DFT results

Task: estimate the r2SCAN meta-GGA result for a defect pair of Ge at the Si position and a vacant N site in beta-Si₃N₄ in P6₃/m (3-fold Si-coordinated N site, mean distance 1.73 Å, total magnetic moment 0 μB for q = +1 and 1 μB for q = 0, metastable configuration for q = +1) (remark: such values missed their lab check).
Answer: 0 K emission peak width (FWHM) for capture of a CBM electron by the +1 charge state 0.54 eV and PL FWHM (0 K, hole capture, initial charge 0) 0.54 eV

Q: What does HSE06 hybrid DFT give for Br at the O position in monoclinic HfO₂ in P2₁/c (O site with Hf coordination number 3 and average bond distance 2.08 Å, supercell moment 0 μB for charge +3, 1 μB for charge +2) (remark: it has rearranged away from the named sites; a lower electronic state was found; one charge is never the lowest (negative U); such values missed their lab check)?
A: The 0 K emission peak width (FWHM) for capture of a CBM electron by the +3 charge state is 0.69 eV.

Task: estimate the HSE06 hybrid DFT result for H in an interstitial position in zinc-blende SiGe in F-43m (ordered compound, not a random alloy, M_tot(q = 0) = 1 μB, M_tot(q = -1) = 0 μB) (remark: one charge is never the lowest (negative U); such values missed their lab check).
Answer: 0 K emission peak width (FWHM) for capture of a CBM electron by the 0 charge state 0.12 eV

Task: estimate the r2SCAN meta-GGA result for Ag in an interstitial position in 4H-SiC in P6₃mc (spin magnetic moments of 1 and 0 μB in charge states 0 and -1, respectively, metastable in charge state 0) (remark: one charge is never the lowest (negative U); such values missed their lab check).
Answer: 0 K emission peak width (FWHM) for capture of a CBM electron by the 0 charge state 0.37 eV and PL FWHM (0 K, hole capture, initial charge -1) 0.39 eV

Q: What does DD-r2SCAN give for Pd at the Si position in quartz (SiO₂) in P3₂21 (N↑ − N↓ equivalent to 1 μB at q = +1 and 2 μB at q = 0) (remark: the spin is unsure; a lower state was found; such values missed their lab check)?
A: The 0 K emission peak width (FWHM) for capture of a CBM electron by the +1 charge state is 0.57 eV and the PL FWHM (0 K, hole capture, initial charge 0) is 0.56 eV.

Q: What does DD-r2SCAN give for Re in an interstitial position in c-Si (N↑ − N↓ equivalent to 1 μB at q = 0 and 2 μB at q = -1) (remark: the spin is unsure; such values missed their lab check)?
A: The 0 K emission peak width (FWHM) for capture of a CBM electron by the 0 charge state is 0.06 eV and the PL FWHM (0 K, hole capture, initial charge -1) is 0.06 eV.

Q: What does DD-r2SCAN give for Si at the N position in wurtzite GaN (spin magnetic moments of 1 and 0 μB in charge states +4 and +3, respectively, metastable in charge state +4) (remark: it has rearranged away from the named sites; one charge is never the lowest (negative U); the same atoms are lower as another defect; an unsure charge correction; such values missed their lab check)?
A: The 0 K emission peak width (FWHM) for capture of a CBM electron by the +4 charge state is 0.39 eV.

Q: What does DD-r2SCAN give for Hg at the Zr position in monoclinic ZrO₂ in P2₁/c (N↑ − N↓ equivalent to 1 μB at q = -3 and 0 μB at q = -4) (remark: one charge is never the lowest (negative U); it has rearranged away from the named sites; the host also self-traps holes; such values missed their lab check)?
A: The PL FWHM (0 K, hole capture, initial charge -4) is 0.46 eV.

Q: What does HISS give for interstitial C in beta-Ga2O3 in C2/m (net spin 0 μB at charge +2 and 1 μB at charge +1) (remark: one charge is never the lowest (negative U); the host also self-traps holes; such values missed their lab check)?
A: The PL FWHM (0 K, hole capture, initial charge +1) is 0.66 eV.